crystal  system  theory  result
aqueous [Co(C2H4NO2)2(H2O)2]⁺  octahedral, singlet, ligand bound by 2 amine N and 2 carboxyl O; ligand, in any protonation state: glycinate  ωB97M-V/SMD//B3LYP-D4 with no outer waters  IAO partial charge of Co 1.40 e; mean intrinsic atomic orbital charge per glycinate ligand -0.38 e; average H2O ligand charge (IAO) 0.18 e; highest IAO charge on any H atom 0.448 e
[Co(C$_{6}$H$_{18}$N$_{4}$)(H$_{2}$O)$_{2}$]²⁺ dissolved in water  octahedral, quartet, ligand bound by 4 amine N; ligand, in any protonation state: triethylenetetramine  ωB97M-V/SMD//B3LYP-D4 with no outer waters  IAO partial charge of Co 1.34 e; intrinsic atomic orbital charge on the triethylenetetramine ligand 0.50 e; average H2O ligand charge (IAO) 0.08 e; highest IAO charge on any H atom 0.431 e; Co spin population 2.75
[Co(C$_{5}$H$_{7}$O$_{2}$)(OH)(H$_{2}$O)$_{3}$]+ (solvent: water)  octahedral, singlet, ligand bound by 2 carbonyl O; ligand, in any protonation state: acetylacetonate  ωB97M-V/SMD//B3LYP-D4 with no outer waters  IAO partial charge of Co 1.45 e; intrinsic atomic orbital charge on the acetylacetonate ligand -0.38 e; net IAO charge on coordinated hydroxide -0.56 e; average H2O ligand charge (IAO) 0.16 e; highest IAO charge on any H atom 0.443 e